DFT results

At the LAK on r²SCAN geometries level, a Zn atom (bonded to 4 O; 3.35 Å from the defect) at an O vacancy (charge +2; the missing O was bonded to 1 In, 1 Ga and 1 Zn; nearest metals Zn at 2.2 Å, Ga at 3.0 Å, Zn at 3.4 Å, In at 3.4 Å and Zn at 3.4 Å) in low-density amorphous InGaZnO₄ (5.24 g/cm³) (remark: such values missed their lab check; a learned potential made the glass; the structure isn't a minimum in HSE06; includes a lasting rearrangement of the glass) shows a QCC C_Q for Zn-67 of 22.0 MHz.